Task: estimate the ωB97M-V/C-PCM//B3LYP-D4 result for Si–O bond cleavage in Si(OSiH3)F2-OSiH3 (a cluster model of SiO2) by HF in aqueous solution (2 additional explicit H₂O, etchant at 1 mol L⁻¹, associative reaction path) (remark: this method missed its lab check).
Answer: free energy of the pre-reaction complex with respect to the isolated reactants at 25 °C 31.7 kJ/mol, activation free energy ΔG‡ from the isolated reactants to TS1 at 25 °C (H transfer with formation of the Si-F bond) 53.8 kJ/mol, ΔG(INT1, adduct) at 25 °C relative to separated reactants 52.4 kJ/mol, Gibbs free energy of the second intermediate (adduct) relative to the separated reactants at 25 °C 40.4 kJ/mol and relative free energy of the product complex (PC) at 25 °C, with the sum of the isolated reactants set to zero 60.3 kJ/mol

Task: estimate the ωB97X-D3(BJ) result for gaseous RuF3Cl⁻ (quartet, anion of: chlorotrifluororuthenium).
Answer: maximum Hirshfeld spin population on a single F atom 0.14 and spin population (Hirshfeld) of the chlorine atom 0.12

Task: estimate the r²SCAN result for Si-site Re in GeSi3 (P-4m2) (at the 1c lattice site of an ordered alloy, surrounded by 4 silicon atoms averaging 2.36 Å from the site) (remark: may be far off, from a poor partition).
Answer: rhenium Bader net charge at a total defect charge of 0 -1.10 e and rhenium Bader net charge at a total defect charge of -1 -1.25 e

Task: estimate the LDA result for ZrO2 in the tetragonal P42/nmc structure with Ca replacing 3.12% of the cations, charge-balanced by vacancies on 1.56% of the O sites (Zr31CaO63 SQS supercell, one configuration, matched to the polar phase's (111) plane at 0% biaxial strain, own lowest-energy orientation) (remark: not checked against measurements).
Answer: pseudocubic short-axis length 5.046 angstrom, intermediate pseudocubic lattice constant 5.046 angstrom and longest pseudocubic axis 5.124 angstrom

Task: estimate the r2SCAN+rVV10 result for Hf(MeCp)2Me(OMe) adsorbed on β-Si3N4(0001) with 6.0 F and 6.0 NH per nm² (molecular adsorption, coverage 0.67 nm⁻²).
Answer: shortest nonbonded O···H distance between adsorbate O and surface H 2.38 angstrom, largest change in Hf-C bond length on adsorption -0.032 angstrom and largest change in Hf-O bond length on adsorption 0.026 angstrom

Task: estimate the r2SCAN+rVV10 result for the reaction AsH2C(CH3)3(g) → AsHC(CH3)3* + H* (dissociative adsorption) at the two atoms of one dimer (bare Si and bare Si) on otherwise H-passivated Si(001)-2×1 surface (2.36 nm² slab cell).
Answer: d(As-Si) of the new bond, product 2.38 angstrom and d(H-Si) of the new bond, product 1.49 angstrom

Task: estimate the RPBE on r2SCAN geometries result for vacancy-assisted Cu migration in zirconium (P6_3/mmc) (replacing zirconium, with a zirconium-site vacancy as its partner) (remark: the same calculation in r2SCAN missed its lab check on differences between solutes).
Answer: Q with thermal equilibrium vacancies 2.73 eV and diffusion activation energy at constant vacancy concentration 0.68 eV

Q: What does HISS give for Al2O3/Al0.25Ga0.75N(0001) interface with a nearby oxygen vacancy (0.8 Å into the amorphous Al2O3 from interface 1, the Ga face, (0001), of Al0.25Ga0.75N against Al2O3, total charge 0, reaction: the O vacancy + H2 → 2 H on its cations) (remark: one path at one site in one model; an end point may not be fully relaxed; more than one step, with one saddle converged; not checked against measurements)?
A: The transition-state energy, ETS, with the bare neutral site and H2 in the gas phase as the energy zero is 1.64 eV.

Task: estimate the r²SCAN result for IrAl (Pm-3m) (remark: not checked against measurements; pairs of vacancies form at almost no cost in this crystal).
Answer: Schottky defect formation energy per formula unit, non-interacting defects -0.21 eV, formation energy of a well-separated antisite pair 6.11 eV, E_f(V_Ir + Ir_i) at infinite separation 8.17 eV and E_f(V_Al + Al_i) at infinite separation 8.80 eV

Q: What does G0W0 from r2SCAN + r2SCAN relaxation energies give for Nb on Si's site in Si2ON2 (Cmc21) (remark: less sure for a partly filled d or f shell; the host's gap may be too narrow; not converged with the cell's size; not checked against measurements)?
A: The (0/1+) charge transition level above the VBM is 3.69 eV.

Task: estimate the r²SCAN result for interstitial O near the interface of amorphous HfO2 on amorphous In3GaZn2O8 (5.8 Å into the amorphous In3GaZn2O8 from interface 2, bonded to 1 O at charge +2, bonded to 1 Ga + 2 In + 1 Zn at charge -2) (remark: one site in one model; a metastable level in HSE06; the glass itself may hold the carrier; the defect moves or rebonds away from this site; not converged with the cell's size; the same calculation in HSE06 missed its lab check).
Answer: (-1/-2) charge transition level above the VBM of amorphous In3GaZn2O8 0.54 eV

Q: What does r2SCAN on HSE06 geometries give for a Zn vacancy defect in IGZO (P2/m) (Ga and Zn ordered in rows, charge +1, spin 1/2, about C1 symmetry, nucleus: In with 6 O at 2.15 to 2.25 Å, 3.97 Å from the atom with the most spin) (remark: the state is in doubt; the isotropic part lacks core polarization)?
A: The isotropic part of the ¹¹⁵In hyperfine interaction is -5.92 MHz and the axial component of the ¹¹⁵In hyperfine tensor, (A∥ − a_iso)/2 is 0.28 MHz.

Task: estimate the r2SCAN+rVV10 result for the reaction Ge2H6 → GeH2(GeH3)* + H* on pristine Ge(100) with tilted dimers in a p(2×2) arrangement (lateral cell area: 1.28 nm²) (remark: not checked against measurements).
Answer: reaction energy from the separated reactants to the adsorbed products -1.72 eV

Q: What does r²SCAN give for N on O's site next to a vacancy of O in β-Ga2O3 (C2/m) (charge -1, on the O site with 3 Ga at 1.84 to 1.94 Å and the O site with 4 Ga at 1.87 to 2.07 Å, atom: Ga with 4 O at 1.92 to 2.12 Å and 1 N at 1.94 Å, 1.9 Å from the defect)?
A: The ground-state partial charge on gallium from Bader analysis is 1.82 e and the Δq_Bader(Ga) relative to the pristine bulk is -0.18 e.

Task: estimate the r2SCAN+rVV10 result for a C atom (bonded to 2 H, N and C; one of 3 alike) of intact adsorbed NEt3 on pristine Mo(110) (adsorbate coverage of 0.89 per nm²).
Answer: smallest bond length d(C–H) 1.09 angstrom, maximum C–H bond length 1.11 angstrom, carbon–nitrogen bond length 1.49 angstrom, bond length d(C-C) 1.52 angstrom and perpendicular height above the outermost heavy atom of the adsorbate-free substrate 2.9 angstrom

Q: What does harmonic transition-state theory on r2SCAN+rVV10//rev-vdW-DF2 give for CCHCHCHO* → CCHCHCO* + H* on W(110) (remark: the same calculation in rev-vdW-DF2 missed its lab check on barriers)?
A: The base-10 logarithm of the forward reaction rate constant in s⁻¹ at 200 °C is 11.3, the base-10 logarithm of the forward reaction rate constant in s⁻¹ at 300 °C is 11.6, the base-10 logarithm of the forward reaction rate constant in s⁻¹ at 400 °C is 11.9 and the log10 of the reverse rate coefficient in s⁻¹ per surface site at 300 °C, for unit coverages of the reacting species is 3.5.